Compound  Space group  System  Method  Remark  Result  experimental value
Al₅Sb₃Se₃  Pmm2  +1.6% [010] uniaxial strain  r²SCAN+D4  -  conduction-band effective mass 0.25 m0  -
Rb₂BaCd₂S₄  C2/m  -  PET-MAD-S 1.6 (machine-learned potential)  -  G_H 9.34 GPa; E_VRH 23.65 GPa; Poisson's ratio (Hill) 0.265; v_L (polycrystal) 2.733 km s⁻¹; aggregate shear-wave velocity V_S 1.544 km s⁻¹; Debye characteristic temperature from elastic data 162.5 K  -
MgLa₃O  Pm3̄m  +2% strain along the [001] axis, no transverse cell relaxation  hybrid DFT (HSE06)  -  calculated energy band gap 0.00 eV  -
ZrSeS  P-4m2  +0.5% uniaxial strain along [100]  hybrid DFT (HSE06)  -  calculated minimum vertical band gap 0.756 eV  -
Mg₂Cd₃ZnO₆  P2/m  -0.5% [010] uniaxial strain  DFT (r2SCAN)  -  atomic volume 11.9 Å3/atom  -
Sn2Si4C5Ge  Pmm2  at 15 GPa  hybrid DFT (HSE06)  -  D(E) averaged from about 0.4 eV below to about 0.4 eV above E_F 0.069 states/eV per atom  -
Ba4Sn2Sb5  P2/m  -  HISS  -  calculated energy band gap 0.00 eV  -
ordered Mg₀.₅Cd₀.₅S  P3m1  -1% isotropic strain within the (101̄0) plane  DFT (PBEsol)  -  reciprocal of the direction-averaged inverse hole effective mass 0.519 m0; energy relative to the unstrained structure 1.178 meV atom⁻¹; average in-plane stress (σ_xx + σ_yy)/2 (tensile > 0) -0.765 GPa  -
Ca₂Pt₂Li  Immm  -  DFT (r2SCAN)  -  Debye characteristic temperature from elastic data 245.6 K  -
chromium(II) sulfide  P6₃/mmc  +2.4% (0001) biaxial strain, out-of-plane dimension fixed  DFT-LDA  -  D(E) averaged from about 0.2 eV below to about 0.2 eV above E_F 1.063 states/eV per atom; average band velocity magnitude at E_F 2.101 10⁵ m/s; largest atomic spin magnetic moment 1.845 μB; magneto-crystalline anisotropy energy per atom (positive values indicate an easy axis) -0.014 meV atom⁻¹; magneto-crystalline anisotropy energy (MAE) per volume (positive values favour an easy axis) -0.175 MJ/m³; orbital magnetic moment of the most magnetic element -0.030 μB  unstrained CrS (monoclinic, C2/c): ordered moment = 3.4 μB (for Cr, neutron diffraction)
Mo₂SnS₂Se₄  P3m1  -  r²SCAN0  -  calculated minimum vertical band gap 2.125 eV  -
CaOF  C2/m  +1.2% isotropic strain within the (001) plane  r²SCAN+rVV10  -  conduction-band effective mass 1.28 m0  -
Al₇P₅As₂  I4̄m2  -  MACE-MPA-0+D3(BJ) (machine-learned potential)  -  second-order elastic constant C44 59.33 GPa; Poisson's ratio (Hill) 0.317; theoretical Vickers hardness (H_v, empirical model) 6.276 GPa; v_L (polycrystal) 7.422 km s⁻¹; aggregate shear-wave velocity V_S 3.845 km s⁻¹; Debye characteristic temperature from elastic data 465.8 K  -
Cr₄AgHgSe₈  F4̄3m  moments at tetrahedral angles  hybrid DFT (HSE06)  -  largest atomic spin magnetic moment 2.882 μB; magnetic energy difference ΔE vs. the FM-start calculation 77.23 meV per Cr atom  -
VRuCo₂  P4/mmm  -  DFT (r2SCAN)  without LO-TO splitting  ω_max(Γ) 248 cm⁻¹  -
Ag₇Co₃  C2/m  -  PET-OMat-S (machine-learned potential)  -  K_0 102 GPa  -
Ba6ZnAu  I4/mmm  -  PET-MAD-S 1.6 (machine-learned potential)  -  K_0 14 GPa  -
CdHg₃S₂Te₂  R3m  -1% [11̄00] uniaxial strain  MS-PBEl  -  atomic volume 30.8 Å3/atom  -
Ta3Nb2CrC6  P3m1  -  MS-PBEl  doubtful: it includes the strain energy of another functional's geometry  ΔH_f -0.44 eV atom⁻¹  -
SrCa₂Cu₉  R3̄m  -  MACE-MPA-0 (machine-learned potential)  without LO-TO splitting  ω_max(Γ) 201 cm⁻¹  -
CrFeIr2  Pmmm  +1% biaxial strain in the (001) plane  DFT (r2SCAN)  doubtful  orbital magnetic moment of the most magnetic element 0.080 μB; energy relative to the unstrained structure 9.779 meV atom⁻¹; average in-plane stress (σ_xx + σ_yy)/2 (tensile > 0) 6.349 GPa  -
Cs₃Au₂Cl₃IBr  I4̄m2  -  B1WC  -  calculated minimum vertical band gap 2.188 eV  -
ZnCu₃S₄  P4̄3m  -  vdW-DF  -  atomic volume 20.0 Å3/atom  -
PtPdNi₃  Imm2  -  DFT (PBEsol)  -  magnetic moment per atom 0.55 Bohr magnetons per atom  -